Simulation summary

| Crystal | Symmetry | System | Theory | Remark | Result |
|---|---|---|---|---|---|
| Al2 Co1 Pt3 | Cm, No. 8 | - | GGA-PBEsol | - | N(E) within ~0.4 eV of E_F 0.634 states/eV per atom; electron spin polarization in an energy window around E_F -24.96 %; maximum site-projected spin moment 0.952 Bohr magnetons |
| Cr1 Fe1 Pt2 | Pmm2, No. 25 | - | r²SCAN | not the ground state | N(E) within ~0.4 eV of E_F 0.771 states/eV per atom; electron spin polarization in an energy window around E_F 6.96 %; maximum site-projected spin moment 3.435 Bohr magnetons |
| Ca1 Cu2 Mg1 | P4/mmm, No. 123 | - | PBEsol+D3 | - | N(E) within ~0.4 eV of E_F 0.440 states/eV per atom |
| Co1 Mo2 Rh1 | Pmmn, No. 59 | - | WC | - | N(E) within ~0.4 eV of E_F 0.952 states/eV per atom |
| aluminum antimonide | P6_3/mmc, No. 194 | - | r²SCAN | - | N(E) within ~0.4 eV of E_F 0.319 states/eV per atom |
| AuMnS2 | P2/c | - | AM05 | - | N(E) within ~0.4 eV of E_F 0.469 states/eV per atom; electron spin polarization in an energy window around E_F -51.53 %; maximum site-projected spin moment 2.025 Bohr magnetons |
| Ge1 Ir1 | Pnma, No. 62 | - | r²SCAN | - | N(E) within ~0.4 eV of E_F 0.487 states/eV per atom |
| ordered YSn0.5Ge0.5 | C2/m, No. 12 | (4,4) superlattice | HSE | - | N(E) within ~0.4 eV of E_F 0.410 states/eV per atom |
| AlB2-type niobium diboride | P6/mmm, No. 191 | - | GGA-PBEsol | - | N(E) within ~0.4 eV of E_F 0.335 states/eV per atom |
| Co1 Fe1 Ge2 Y1 | I-4m2, No. 119 | - | LAK | - | N(E) within ~0.4 eV of E_F 0.545 states/eV per atom |
| Ir3 Ru3 V2 | R-3m, No. 166 | (2,2) superlattice | r²SCAN | - | N(E) within ~0.4 eV of E_F 0.781 states/eV per atom |
| Mn1 Ni3 Pt4 | I4/mmm, No. 139 | - | GGA-PBEsol | - | N(E) within ~0.4 eV of E_F 1.335 states/eV per atom; electron spin polarization in an energy window around E_F -3.30 %; maximum site-projected spin moment 3.249 Bohr magnetons |